Calculated properties

Q: What does DFT (PBEsol) give for Sc8Si [I4/mmm] (at the lattice parameters of Hf8Si)?
A: The bulk modulus is 80 GPa.

Q: What does PET-OMAD-S (machine-learned potential) give for NbSb2Si2Zr [P4mm] (at the lattice parameters of ZrNbSi2As2)?
A: The bulk modulus is 209 GPa.

Task: estimate the SevenNet-0 (machine-learned potential) result for AgCo2NiRu2 [Amm2].
Answer: bulk modulus 190 GPa

Task: estimate the DFT (r2SCAN) result for PdCo2PtSn2 [P3m1].
Answer: bulk modulus 122 GPa